We ran r2SCAN+rVV10 on Ba3InN (C2/m) and found that its field gradient Vzz (In) is 8.53 ×10²¹ V/m², its field gradient's asymmetry (In) is 0.27, its quadrupole coupling size (In) is 159 MHz and its highest NQR line (In) is 26.4 MHz.
We ran r2SCAN+rVV10 on CaAg2GeBr6 (C2/c) and found that its field gradient Vzz (Ag) is 9.43 ×10²¹ V/m², its field gradient's asymmetry (Ag) is 0.26, its field gradient Vzz (Ca) is 0.70 ×10²¹ V/m², its field gradient's asymmetry (Ca) is 0.62, its quadrupole coupling size (Ca) is 0.691 MHz and its highest NQR line (Ca) is 0.142 MHz.
When Cs3BaHg2Cl9 (P-3m1) is calculated with r2SCAN+rVV10, the field gradient Vzz (Ba) is -6.21 ×10²¹ V/m², the field gradient's asymmetry (Ba) is 0.00, the quadrupole coupling size (Ba) is 35.4 MHz and the highest NQR line (Ba) is 17.7 MHz.
We ran r2SCAN+rVV10 on KVH2Cl8 (P-1) and found that its field gradient Vzz (K) is -1.61 ×10²¹ V/m², its field gradient's asymmetry (K) is 0.70, its quadrupole coupling size (K) is 2.34 MHz, its highest NQR line (K) is 1.26 MHz, its field gradient Vzz (V) is 1.21 ×10²¹ V/m² and its field gradient's asymmetry (V) is 0.38.